With PBEsol on r2SCAN geometries, we obtain for a Co dopant on a Si site (Co_{Si}) in Si2 Ta1 [P6₂22, hexagonal] (remark: not checked against measurements) an E_sol(Co), μ_Co = E_bulk(Co), μ_Si = E_bulk(Si) of 1.05 eV.
With r2SCAN meta-GGA, we obtain for Ni on Ti's site in TiN [Fm-3m] (rich limits set by the pure elements or spontaneous vacancies, ignoring other compounds) (remark: not checked against measurements; may not be converged with the cell's size) a heat of solution of bulk nickel at the Ti-rich limit of 3.33 eV and a heat of solution of bulk nickel at the N-rich limit of 1.12 eV.
With HSE06 on r2SCAN geometries, we obtain for one Ga interstitial in phosphorus-doped silica glass with one P per eight Si (defect charge +2, E_F at mid-gap, mean over cells (lowest-energy site in each)) (remark: not checked against measurements; the glass is a bond-switching model) an E_sol vs. isolated Ga atom of -0.03 eV.
Calculations on one triplet O2 molecule in H-free amorphous silicon oxycarbide with 9 at.% C (Si₄₂C₁₀O₆₄ model) (most stable location in one simulation box, center-to-nearest-atom distance in undisturbed glass: 3.04 Å, shortest O···O contact: 3.04 Å) with r2SCAN on r2SCAN+rVV10 geometries (remark: not checked against measurements; the glass is a bond-switching model; the search can miss sites where the gas takes an electron or reacts) yield a solution energy (relative to the free gas, negative if bound) of -0.10 eV.
Calculations on a Li dopant on a W site (Li_{W}) in C1 W1 [P-6m2, hexagonal] with PBEsol on r2SCAN geometries (remark: not checked against measurements) yield an E_sol(Li), μ_Li = E_bulk(Li), μ_W = E_bulk(W) of 4.43 eV.
Calculations on an interstitial F atom (Fᵢ) in Al2 Pt1 [Fm-3m, cubic] (most favorable position, F surrounded by 2 Al and 1 Pt atoms, supplied by HF decomposition with H₂ evolution) with r2SCAN meta-GGA (remark: not checked against measurements; a lower, broken-up form of the interstitial isn't counted) yield an E_sol (no ZPE) of 1.01 eV and a dissolution energy including zero-point vibrational energy of 0.95 eV.
With r2SCAN on r2SCAN+rVV10 geometries, we obtain for one H2 molecule in a-Ga₂O₃ (at the minimum-energy site of one simulation cell, centre 2.44 Å from the closest atom of the guest-free glass, closest contact H···O = 2.29 Å) (remark: not checked against measurements; a learned potential made the glass; for the intact gas, which may also react with the glass) a solution energy (relative to the free gas, negative if bound) of 0.16 eV.
Calculations on the bound N–vacancy pair, with the vacancy on the Al site, in Al3 Sc1 [Pm-3m, cubic] (N with 3 Al and 2 Sc neighbors, incl. Al vacancy formation, μ_N from NH₃ with H₂ as product, μ_Al from pure Al) with PBEsol on rescaled r2SCAN geometries (remark: not checked against measurements) yield an E_sol (no ZPE) of 1.48 eV and a ZPE-corrected solution energy (ZPE from r2SCAN) of 1.07 eV.
Calculations on an interstitial K atom in a-SiO₂ with an OH:Si ratio of 1:6 (defect charge +1, E_F at mid-gap, mean over cells (lowest-energy site in each)) with PBEsol on r2SCAN geometries (remark: not checked against measurements; the glass is a bond-switching model) yield a heat of solution relative to bulk K of -2.50 eV and an E_sol vs. isolated K atom of -3.43 eV.
Calculations on an extra Be atom in amorphous SiO2 (charge +2, Fermi level at mid-gap, mean over cells' lowest sites) with r2SCAN meta-GGA (remark: not checked against measurements; a learned potential made the glass) yield a heat of solution relative to bulk Be of 1.10 eV and an E_sol vs. isolated Be atom of -2.69 eV.
With optB86b-vdW on r2SCAN geometries, we obtain for a Co dopant on an Al site (Co_{Al}) in Al1 C1 Ta2 [P6₃/mmc, hexagonal] (remark: not checked against measurements) an E_sol(Co), μ_Co = E_bulk(Co), μ_Al = E_bulk(Al) of 1.26 eV.
With r2SCAN on r2SCAN+rVV10 geometries, we obtain for one Ar atom in BSG (Si₃₀B₈O₇₂, B:Si = 4:15) (at the minimum-energy site of one simulation cell, centre 3.22 Å from the closest atom of the guest-free glass, closest contact Ar···O = 3.27 Å) (remark: not checked against measurements; the glass is a bond-switching model) a solution energy (relative to the free gas, negative if bound) of -0.07 eV.